First-principles data

With PET-OMat-S (machine-learned potential), we obtain for In2SnS in I-42d, no. 122 (under uniaxial strain of +0.75% in the [110] direction) a volume of 32 Å³ per atom. Calculations on CaRhZn in Imma, no. 74 with PET-OMAD-S (machine-learned potential) yield a softest optical mode frequency at q = 0 (negative if unstable) of 98.57 1/cm.